- tetragonal Sc<sub>2</sub>RuGa in P4/mmm, at 1.5 GPa: r²SCAN (remark: without LO-TO splitting) top zone-centre optical mode 310 cm-1
- orthorhombic MgGaAlO<sub>4</sub> in Imma, on the lattice of MgInAlO4: HSE06 (remark: without LO-TO splitting) top zone-centre optical mode 650 cm-1
- rhombohedral Mn<sub>2</sub>Hg<sub>2</sub>STe<sub>3</sub> in R3m: MACE-MPA-0 (machine-learned potential) heat of formation -0.18 eV per atom
- monoclinic LaBiO<sub>4</sub> in C2/c: LDA hole conductivity effective mass (directional harmonic mean) 2.338 m₀
- cubic SrLaCdIn in F-43m: PBEsol frequency of the lowest Γ-point optical mode (negative values denote imaginary frequencies) 69.85 cm-1, EPC constant λ 0.471, electronic MFP λ<sub>e</sub> (T = 300 K) 7.209 nm
- orthorhombic MnTe in Cmc2<sub>1</sub>, +1.2% biaxial strain in the (100) plane: optB88-vdW+U+SOC magnetic moment per atom 0.00 Bohr magnetons per atom
- Hf2CO in P4/nmm: SevenNet-0 (machine-learned potential) C<sub>44</sub> 73.85 GPa, polycrystalline Poisson's ratio ν (Hill average) 0.296, isotropic aggregate V<sub>P</sub> 4.975 km s⁻¹, polycrystalline shear wave velocity 2.677 km s⁻¹, Debye characteristic temperature from elastic data 387.6 K
- tetragonal NbMoPt<sub>6</sub>Zn<sub>4</sub> in I4/mmm: HSE06 calculated energy gap 0.00 eV
- rhombohedral Ge<sub>5</sub>SSe<sub>3</sub>Te in R3m, -1% biaxial strain in the (0001) plane: r²SCAN frequency of the lowest Γ-point optical mode (negative values denote imaginary frequencies) 34.09 cm-1
- rhombohedral MgVI<sub>4</sub> in R-3m, +2.4% uniaxial strain along [11-20]: HSE06+D3(BJ) (remark: doubtful: the k-points may have missed a band edge, or a crossing of bands) calculated energy gap 3.50 eV
- La3YC8 in Immm: MACE-MPA-0 (machine-learned potential) G<sub>Hill</sub> 39.43 GPa, Hill Young's modulus E<sub>H</sub> 105.1 GPa, maximum phonon frequency at Γ (simulation cell) 1676 cm-1, mixing energy relative to YC<sub>2</sub> and LaC<sub>2</sub> in the I4/mmm structure 28.18 meV per atom, polycrystalline Poisson's ratio ν (Hill average) 0.333, isotropic aggregate V<sub>P</sub> 5.578 km s⁻¹
- monoclinic Ca<sub>6</sub>S<sub>5</sub>Se in C2/m, at 8 GPa: r²SCAN (remark: without LO-TO splitting) top zone-centre optical mode 311 cm-1
- KLiMgSe2 in I-4m2: PET-OMAD-S (machine-learned potential) bulk modulus 23 GPa
- monoclinic AgP<sub>2</sub> in P2<sub>1</sub>/c: DSH calculated lowest direct band-gap energy E<sub>dir</sub> 1.334 eV
- TaAuCu in P-6m2: PBEsol C<sub>13</sub> 119.7 GPa, C<sub>33</sub> 390.3 GPa, C<sub>44</sub> 54.14 GPa, isotropically averaged Drude plasma energy 4.898 eV, unscreened plasma energy in the basal plane 3.066 eV, Drude plasma energy ħω_p along the c axis 7.292 eV
- orthorhombic KIn<sub>3</sub>Br<sub>4</sub> in Cmmm: MACE-MPA-0 (machine-learned potential) G<sub>Hill</sub> 6.66 GPa, Hill Young's modulus E<sub>H</sub> 17.83 GPa, polycrystalline Poisson's ratio ν (Hill average) 0.339, isotropic aggregate V<sub>P</sub> 2.677 km s⁻¹, polycrystalline shear wave velocity 1.321 km s⁻¹, Debye characteristic temperature from elastic data 131.0 K